PET-OMAD-S+D3(BJ) (machine-learned potential) run on orthorhombic selenium dioxide (No. 26), uniaxially strained by +3% along [010], zero transverse strain (remark: without LO-TO splitting) finished: highest zone-center phonon = 889 cm-1
HSE06 run on rhombohedral Li4RaSb2 (No. 166), -0.5% biaxial strain parallel to (0001) finished: lattice constant a = 4.765 Å, lattice constant c = 26.93 Å, density = 4.677 g/cm³, mean distance to the nearest neighbour = 2.916 Å, shortest distance from Sb to its first shell of neighbours = 2.770 Å, longest distance from Sb to its first shell of neighbours = 3.017 Å
HSE06 run on cubic TaAlCu4 (No. 216) (remark: without LO-TO splitting) finished: highest zone-center phonon = 358 cm-1
PBEsol run on orthorhombic BaGe2O3 (No. 74) finished: formation energy = -1.9 eV/atom
HSE12s run on monoclinic MgCd2Ge3As6 (No. 5) finished: volume = 25 Å³/atom
HSE06 run on orthorhombic PtPdAgMg (No. 47) finished: transverse speed of sound in a polycrystal = 2.103 km/s, elastic Debye temperature = 279.4 K
r2SCAN run on KRb2BP2 (I4/mmm) finished: volume = 36 Å³/atom
PET-OMat-S (machine-learned potential) run on hexagonal NiCo2Sn2 (No. 187) (remark: not the ground state) finished: elastic constant C44 = 48.67 GPa, Poisson's ratio (Hill average) = 0.321, longitudinal speed of sound in a polycrystal = 4.653 km/s, transverse speed of sound in a polycrystal = 2.390 km/s, elastic Debye temperature = 318.2 K
LAK run on monoclinic SnSi3O8 (No. 12) finished: volume = 9 Å³/atom
MACE-MPA-0 (machine-learned potential) run on tetragonal yttrium niobate (No. 141) finished: shear modulus (Hill average) = 27.54 GPa, Young's modulus (Hill average) = 76.88 GPa, energy relative to the I41/a structure = 81.34 meV/atom, Poisson's ratio (Hill average) = 0.396, longitudinal speed of sound in a polycrystal = 5.981 km/s, transverse speed of sound in a polycrystal = 2.483 km/s
HSE06 run on half-Heusler MgPtSb (F-43m) finished: computed band gap = 0.0 eV
r2SCAN run on orthorhombic LaAgZn2Al (No. 44) finished: volume = 21 Å³/atom